{"formula": "low-density a-InGaZnO4 model with ρ = 5.53 g·cm⁻³", "case": "In atom (neighbours O at 2.07, 2.07, 2.08 and 2.10 Å; nearest metal Zn at 3.09 Å; 2.3 Å from the defect) at an O vacancy with one H 3.2 Å away (charge 0; as H on metal; the missing O was bonded to 3 In and 1 Ga; the metals nearest to the vacant site are In at 1.9 Å, Zn at 2.1 Å, In at 2.3 Å, Ga at 3.0 Å and Ga at 3.5 Å)", "xc": "HSE06 on r2SCAN geometries", "remark": "a learned potential made the glass; this form is never the stable one in HSE06", "s-orbital spin population in the atom's PAW sphere [electrons]": 0.016, "p-projected spin density integrated over the atomic PAW sphere [electrons]": 0.005, "d contribution to the atomic spin moment inside the PAW sphere [electrons]": 0.002}
{"formula": "amorphous Ga-Zn oxide (Ga:Zn = 2:1)", "case": "Ga atom (neighbours O at 1.88, 1.91, 1.96, 2.01 and 2.04 Å; nearest metal Ga at 2.86 Å; 4.31 Å from the defect) at an O vacancy (charge +1; the missing O was bonded to 2 Ga and 1 Zn; nearest metals Ga at 1.8 Å, Zn at 1.9 Å, Ga at 2.2 Å, Ga at 2.7 Å and Zn at 3.3 Å)", "xc": "HSE06 on r2SCAN geometries", "remark": "a learned potential made the glass; this form is never the stable one in HSE06", "s-orbital spin population in the atom's PAW sphere [electrons]": 0.004, "p-projected spin density integrated over the atomic PAW sphere [electrons]": 0.004, "d contribution to the atomic spin moment inside the PAW sphere [electrons]": 0.001}
{"formula": "In-Ga-Zn oxide (amorphous, 10:1:1 metal atomic ratio)", "case": "In atom (neighbours O at 2.11, 2.12, 2.13, 2.21 and 2.21 Å; nearest metal In at 3.21 Å; 4.72 Å from the defect) at an O vacancy holding one H (charge 0; as H on metal; the missing O was bonded to 4 In; nearest metals In at 1.9 Å, In at 2.0 Å, In at 2.5 Å, In at 2.9 Å and In at 4.1 Å)", "xc": "r2SCAN", "remark": "a learned potential made the glass; it may ionize in a larger cell; this form is never the stable one in HSE06", "s-orbital spin population in the atom's PAW sphere [electrons]": 0.002, "p-projected spin density integrated over the atomic PAW sphere [electrons]": 0.001, "d contribution to the atomic spin moment inside the PAW sphere [electrons]": 0.001}
{"formula": "amorphous GaZnO_x (Ga/Zn = 1/2)", "case": "O atom (neighbours Ga at 1.89 Å (which has 5 O), Ga at 1.90 Å (3 O), Zn at 1.95 Å (4 O); 2.78 Å from the defect) at an O vacancy (charge +1; the missing O was bonded to 1 Ga and 2 Zn; nearest metals Ga at 1.6 Å, Zn at 1.9 Å, Zn at 2.1 Å, Ga at 2.9 Å and Zn at 3.4 Å)", "xc": "r2SCAN", "remark": "a learned potential made the glass; this form is never the stable one in HSE06", "s-orbital spin population in the atom's PAW sphere [electrons]": 0.007, "p-projected spin density integrated over the atomic PAW sphere [electrons]": 0.048}
{"formula": "amorphous GaZnO_x (Ga/Zn = 1/1)", "case": "H atom (neighbours Zn at 1.58 Å (which has 3 O), Ga at 1.79 Å (4 O); nearest O at 2.34 and 2.59 Å) at an O vacancy holding one H (charge 0; as H on metal; the missing O was bonded to 1 Ga and 3 Zn; nearest metals Zn at 1.8 Å, Ga at 1.9 Å, Zn at 1.9 Å, Zn at 2.0 Å and Zn at 3.7 Å)", "xc": "r2SCAN", "remark": "a learned potential made the glass; it may ionize in a larger cell; this form is never the stable one in HSE06", "s-orbital spin population in the atom's PAW sphere [electrons]": 0.024}
{"formula": "In-Ga-Zn oxide (amorphous, 1:2:1 metal atomic ratio)", "case": "O atom (neighbours Ga at 1.86 Å (which has 4 O), Ga at 1.92 Å (3 O), Ga at 1.93 Å (4 O); 2.87 Å from the defect) at an O vacancy holding one H (charge 0; as H on metal; the missing O was bonded to 1 In and 2 Ga; nearest metals Ga at 1.8 Å, Ga at 2.3 Å, Ga at 3.1 Å, In at 3.4 Å and Ga at 3.5 Å)", "xc": "r2SCAN", "remark": "a learned potential made the glass; this form is never the stable one in HSE06", "s-orbital spin population in the atom's PAW sphere [electrons]": 0.008, "p-projected spin density integrated over the atomic PAW sphere [electrons]": 0.048}
{"formula": "In-Ga-Zn oxide (amorphous, 1:3:2 metal atomic ratio)", "case": "Ga atom (neighbours O at 1.82, 1.83, 1.85 and 1.89 Å; nearest metal In at 3.01 Å; 4.78 Å from the defect) at an O vacancy holding one H (charge 0; as H on metal; the missing O was bonded to 1 In and 2 Ga; nearest metals Ga at 1.8 Å, Ga at 2.0 Å, In at 2.4 Å, Zn at 3.3 Å and In at 3.6 Å)", "xc": "r2SCAN", "remark": "a learned potential made the glass; this form is never the stable one in HSE06", "s-orbital spin population in the atom's PAW sphere [electrons]": 0.002, "p-projected spin density integrated over the atomic PAW sphere [electrons]": 0.000, "d contribution to the atomic spin moment inside the PAW sphere [electrons]": 0.002}
{"formula": "In-Ga-Zn oxide (amorphous, 1:1:2 metal atomic ratio)", "case": "Ga atom (neighbours O at 1.82, 1.85 and 1.86 Å; nearest metal Ga at 3.04 Å; 1.89 Å from the defect) with the most spin in its sphere at an O vacancy with one H 2.2 Å away (charge 0; as H on metal; the missing O was bonded to 2 Ga and 1 Zn; the metals nearest to the vacant site are Ga at 1.9 Å, Zn at 2.5 Å, Ga at 2.7 Å, Zn at 3.1 Å and Zn at 3.2 Å)", "xc": "HSE06 on r2SCAN geometries", "remark": "a learned potential made the glass; this form is never the stable one in HSE06", "s-orbital spin population in the atom's PAW sphere [electrons]": 0.111, "p-projected spin density integrated over the atomic PAW sphere [electrons]": 0.117, "d contribution to the atomic spin moment inside the PAW sphere [electrons]": 0.007}
{"formula": "amorphous GaZnO_x (Ga/Zn = 5/1)", "case": "O atom (neighbours Ga at 1.81 Å (which has 3 O), Ga at 1.88 Å (4 O), Ga at 1.97 Å (5 O); 1.96 Å from the defect) at an O vacancy with one H 2.3 Å away (charge 0; as H on metal; the missing O was bonded to 3 Ga; the metals nearest to the vacant site are Ga at 1.6 Å, Ga at 1.7 Å, Ga at 1.9 Å, Zn at 3.2 Å and Ga at 3.3 Å)", "xc": "LAK on r2SCAN geometries", "remark": "a learned potential made the glass; this form is never the stable one in HSE06", "s-orbital spin population in the atom's PAW sphere [electrons]": 0.005, "p-projected spin density integrated over the atomic PAW sphere [electrons]": 0.082}